Calculated properties

compound	space group	method	remark	energy of mixing from HZn2PO5 and HZn2AsO5 in the P-1 structure [meV/atom]
H2Zn4AsPO10	No. 1	PBE	doubtful: it includes the strain energy of another functional's geometry	1.853